We ran ωB97X-D3(BJ) on the transition state of the gas-phase ligand exchange SnH3(CH3) + SiH4 → SnH4 + SiH3CH3 (singlet path) and found that its length of the Sn-C bond being cleaved is 2.37 Å, its Sn–C Mayer BO (bond being broken) is 0.49, its length of the Si-H bond being cleaved is 1.65 Å, its Si–H Mayer BO (bond being broken) is 0.55, its Sn···H separation in the nascent bond is 2.02 Å and its Mayer bond order of the developing tin–hydrogen bond is 0.31.